Computed values

## KMgRbSnTe₄ (space group I222, No. 23)
SCAN results
electron effective mass m*: 0.42 m₀